tetragonal Ni2Ru4Sc5Hf (space group I4/mmm, No. 139) by DFT-PBEsol => longitudinal speed of sound in a polycrystal 5.508 km/s, transverse speed of sound in a polycrystal 2.952 km/s, elastic Debye temperature 391.5 K
rhombohedral MnCoCa3O6 (space group R-3c, No. 167) by DFT-r2SCAN => largest spin moment on one atom 2.721 μB
tetragonal Cu2Pt9Fe (space group P4/mmm, No. 123), neutral antisite Fe on the Cu sublattice (Fe_Cu), cell size N_atoms = 48 by DFT-r2SCAN (remark: not the ground state) => density of states within about 0.4 eV of the Fermi level 0.794 states/eV per atom, spin polarisation near the Fermi level -8.09 %, net spin moment of the cell 22.25 μB, largest spin moment on one atom 3.566 μB
orthorhombic Zn4HgCdMg2Te8 (space group Amm2, No. 38) by DFT-r2SCAN => mean electron mass 0.13 m_e
monoclinic Al3Ga4P3As4 (space group Cm, No. 8), substitutional Hg on the Al site (Hg_Al) (next to 2 As and 2 P), sublattice concentration 1/6 by DFT-HSE06 (remark: doubtful) => net spin moment of the cell 0.000 μB, largest spin moment on one atom 0.000 μB
hexagonal WTaGe (space group P-62m, No. 189), (10-10) surface plane, thickness t = 6.1 Å by v2-sregTM => density of states within about 0.2 eV of the Fermi level 0.659 states/eV per atom
tetragonal AlYSi (space group I4_1md, No. 109), neutral Y vacancy (V_Y), 30-atom supercell, referenced to the pure elements by r²SCAN+D3(BJ) (remark: doubtful: it includes the strain energy of another functional's geometry) => defect formation energy 3.76 eV
orthorhombic AlPd2Pt (space group Fmmm, No. 69), neutral antisite Pt on the Al sublattice (Pt_Al), 32-atom supercell, referenced to the pure elements by r²SCAN+rVV10 => defect formation energy 3.26 eV
In3AlO6 (space group P-6m2), Se substituting for O (next to 4 In), 1 in 18 by DFT-HSE06 (remark: doubtful: it includes the strain energy of another functional's geometry) => substitution energy 2.55 eV
tetragonal Cu2RhTa (space group I-4m2, No. 119), neutral antisite Rh on the Cu sublattice (Rh_Cu) (site 1 of 2), cell size N_atoms = 36 by r²SCAN+SOC => density of states within about 0.4 eV of the Fermi level 0.491 states/eV per atom
tetragonal AgCu2LiCl4 (space group I-4, No. 82) by PET-OMAD-S (machine-learned potential) => bulk modulus 41 GPa
monoclinic SnSi6 (space group Cm, No. 8) by DFT-HSE06 => calculated widest gap near the Fermi level 0.406 eV, calculated gap between filled and empty levels 0.406 eV
tetragonal NdTeCl (space group P4/nmm, No. 129) by DFT-r2SCAN => net moment 1.00 μB/atom
monoclinic Nb3TaAs2P2 (space group Cm, No. 8) by DFT-PBEsol => shear modulus (Hill average) 105.3 GPa, Young's modulus (Hill average) 267.3 GPa, Poisson's ratio (Hill average) 0.269, longitudinal speed of sound in a polycrystal 6.246 km/s, transverse speed of sound in a polycrystal 3.512 km/s, elastic Debye temperature 458.7 K
orthorhombic Zn3PtY2 (space group Pmm2, No. 25) by r²SCAN+D3(BJ)-ATM => density of states within about 0.4 eV of the Fermi level 0.584 states/eV per atom
HoTiGe (space group P4/nmm), (001) surface, 7.6 Å film by PBEsol+U => work function 2.83 eV
tetragonal GaPtZr4 (space group I422, No. 97), substitutional Hf on the Zr site (Hf_Zr), sublattice concentration 1/16 by BEEF-vdW => density of states within about 0.4 eV of the Fermi level 1.113 states/eV per atom
triclinic WSc7Si16 (space group P-1, No. 2), closely spaced impurity pair by r²SCAN+SOC => density of states within about 0.4 eV of the Fermi level 0.301 states/eV per atom
tetragonal IrSr2N2 (space group I4/mmm, No. 139), (001) surface plane, thickness t = 6.2 Å by HSEsol => density of states within about 0.2 eV of the Fermi level 0.734 states/eV per atom
Ba2AuSb (space group P4/mmm), Sr substituting for Ba, 1 in 16 by DFT-r2SCAN => substitution energy 0.15 eV
MgZr3Pt2PdIn2 (space group Amm2), (010) surface, 6.5 Å film by DFT-r2SCAN => surface energy 1.75 J/m2
monoclinic Al2In2N3As (space group Pm, No. 6), neutral antisite Al on the In sublattice (Al_In) (site 2 of 4), cell size N_atoms = 32 by r²SCAN+D3(BJ)-ATM => density of states within about 0.4 eV of the Fermi level 0.104 states/eV per atom
triclinic MoNbS2Se2 (space group P-1, No. 2) by GFN1-xTB (tight binding) => density of states within about 0.4 eV of the Fermi level 0.672 states/eV per atom
monoclinic SnHgCu2S3Te (space group Cm, No. 8), substitutional As on the S site (As_S) (site 2 of 2), sublattice concentration 1/12 by DFT-PBEsol => density of states within about 0.4 eV of the Fermi level 0.272 states/eV per atom